DFT results

When tetragonal Sb2Si2TaTi (P4mm, No. 99) is calculated with r²SCAN (remark: metallic, and in good metals electrons carry most of the heat), the bulk modulus divided by modulus of rigidity is 1.27, the P-wave velocity V_P is 5.76 km/s, the transverse acoustic velocity is 3.57 km/s, the average sound velocity is 3.93 km/s, the Debye temperature is 447 K and the κ_min is 1.0 W/m·K.
When orthorhombic Al2CuNi3 (Cmmm, No. 65) is calculated with r²SCAN, the mean Bader atomic volume of nickel is 14.8 Å3, the mean Bader atomic volume of copper is 12.6 Å3 and the mean Bader atomic volume of aluminum is 5.9 Å3.
When monoclinic Mn5O12V (C2/m, No. 12) is calculated with r2SCAN+U+rVV10 shifted to the HSE06 gap, the RI (λ = 589 nm, ⊥ ab plane) is 2.15, the RI at 589 nm (along a) is 2.76 and the refractive index at 589 nm for light polarized along b is 2.77.
We ran r2SCAN+rVV10 on trigonal Cl6InNaTa (P-31c, No. 163) and found that its mean Bader atomic volume of sodium is 9.1 Å3, its mean Bader atomic volume of indium is 30.4 Å3, its mean Bader atomic volume of tantalum is 12.3 Å3 and its mean Bader atomic volume of chlorine is 33.1 Å3.
When orthorhombic Ge2InLa6 (Immm, No. 71) is calculated with r²SCAN, the unscreened plasma frequency is 1.42 eV, the r.m.s. Fermi speed is 1.82 ×10⁵ m/s, the interconnect figure of merit ρλ is 49.0 ×10⁻¹⁶ Ω m², the minimum plasma frequency is 0.99 eV, the Drude plasma energy (maximum over directions) is 1.77 eV and the ρλ along the most favorable axis is 35.9 ×10⁻¹⁶ Ω m².
We ran r²SCAN on Mo2SbS2 (P21/m) and found that its density of states at the Fermi level is 0.36 per eV per atom.
We ran r²SCAN on NaMg4As3 (R-3m) and found that its mean atomic volume is 23 Å³/atom.
When orthorhombic CaO8TeZr2 (Cmmm, No. 65) is calculated with r²SCAN, the CBM effective mass is 0.80 m_0.